Simulation summary

Formula & Case & Theory & IAO net charge q(Cu) [e] & Mean IAO partial charge per coordinated NO3 [e] \\
\hline
[Cu(NO3)3]²⁻ dissolved in water & distorted trigonal planar, singlet, ligand bound by 3 O; ligand, in any protonation state: nitrate & ωB97M-V/SMD//B3LYP-D4 with no outer waters & 0.73 & -0.91 \\